| Formula | Symmetry | Functional | Remark | Energy difference ΔE with respect to the P-6m2 phase [meV per atom] |
|---|---|---|---|---|
| NiCu | Pm-3m | rSCAN | doubtful: it includes the strain energy of another functional's geometry | 65.97 |